At the r2SCAN meta-GGA level, La4Ag2Au3 (C2/m) shows a width of the hyperbolic frequency range of 0.00 eV and an average interband contribution to Im(ε) in the 800–2500 nm range of 47.

At the r2SCAN meta-GGA level, Ni2SiP (P21/c, #14) shows a width of the hyperbolic frequency range of 0.00 eV and an average interband contribution to Im(ε) in the 800–2500 nm range of 27.

According to r2SCAN meta-GGA, Ca2Ag2Ge (C2/c, #15) has a width of the hyperbolic frequency range of 0.00 eV and an average interband contribution to Im(ε) in the 800–2500 nm range of 32.

At the r2SCAN meta-GGA level, Ba8RhPdPt2 (Cmmm, #65) shows a width of the hyperbolic frequency range of 0.00 eV and an average interband contribution to Im(ε) in the 800–2500 nm range of 20.